Computed values

[r²SCAN] GdAl3(BO3)4 (space group C2): shear modulus G = 90.8 GPa, Young modulus = 237 GPa, Poisson ratio (ν) = 0.30, ρ = 4.33 g/cm3, bulk modulus = 193 GPa, universal anisotropy index A^U = 0.64
[r²SCAN] Li3CuNp2Se6 (space group C2/m): EFG V_zz (Cu) = 0.84 ×10²¹ V/m², EFG asymmetry parameter η at the Cu site = 0.03, magnitude of the Cu quadrupole coupling constant = 4.47 MHz, highest pure quadrupole resonance frequency of copper = 2.23 MHz
[r²SCAN+rVV10] Rb3Sc2PuSe6 (space group C2/m): electron DOS effective mass = 6.8 mₑ, effective conduction band density of states (300 K) = 4.5e+20 cm⁻³, energy difference from the first conduction band to the next with the same spin = 0.05 eV, energy of the opposite-spin conduction band minimum above the CBM = 0.34 eV, hole effective mass = 14 mₑ, m_dh* = 5.3 mₑ
[r²SCAN] ScAg8Zn2 (space group C2/m): real part of the dielectric constant at a wavelength of 633 nm = -16, imaginary part of the dielectric function at 633 nm = 20
[r²SCAN] BaMg6Au4 (space group P-6m2): orbital-resolved DOS at E_F for Ba 5d (eV⁻¹ per Ba atom) = 1.19, orbital-resolved DOS at E_F for Au 5d (eV⁻¹ per Au atom) = 0.050
[r²SCAN+U] AgCuMgF6 (space group C2/c): atomic volume = 12.5 Å3/atom
[r²SCAN+U+rVV10] KFeCl4 (potassium tetrachloroferrate(III)) (space group Pnna): energy above the hull (EAH) = 0.0 meV/atom, ρ = 2.35 g/cm3
[r²SCAN+rVV10] NaSn(C2O4)F·H2O (space group P-1): shear modulus G = 11.3 GPa, Young modulus = 29.3 GPa, Poisson ratio (ν) = 0.29, ρ = 3.05 g/cm3, bulk modulus = 18.1 GPa, universal anisotropy index A^U = 5.5
[r²SCAN+rVV10] Tl3Ho2BiTe6 (space group C2/m): electron effective mass along [10−1] = 0.11 mₑ, electron effective mass along b = 0.53 mₑ, electron effective mass along a direction 5° from [101] = 0.57 mₑ
[r²SCAN+rVV10 shifted to the HSE06 gap] CsAuSe (space group Cmcm): long-wavelength limit of the optical refractive index n_∞ = 2.20, electronic part of the relative permittivity (ε_el) = 4.83, index of refraction at 589 nm = 2.32, birefringence Δn at long wavelengths = 0.374, optical birefringence at 589 nm = 0.460, Abbe value = 12
[r²SCAN+rVV10] C16H10AgClN2O4 (space group Pc): bulk modulus B = 16 GPa
[r²SCAN] BaPd2Ge2 (space group I4/mmm): energy width ΔE of the hyperbolic window = 0.00 eV, absorptive part ε_2 of the interband dielectric function averaged from 800 to 2500 nm = 14